Computed values

- a-InGaZnO4 (low density, 5.24 g/cc), Ga atom (bonded to 4 O; 3.40 Å from the defect) at an O vacancy holding one H (charge -1; as H on metal; the missing O was bonded to 1 In, 1 Ga and 1 Zn; nearest metals Ga at 1.7 Å, Zn at 1.9 Å, Zn at 2.9 Å, In at 3.2 Å and In at 3.6 Å): DFT (r2SCAN) (remark: such values missed their lab check; a learned potential made the glass; it may ionize in a larger cell; metals trap two of the electrons, and in HSE06 such forms are almost never as stable as charge +1) ⁷¹Ga quadrupolar coupling constant C_Q 12.1 MHz, asymmetry parameter η of the electric field gradient tensor 0.82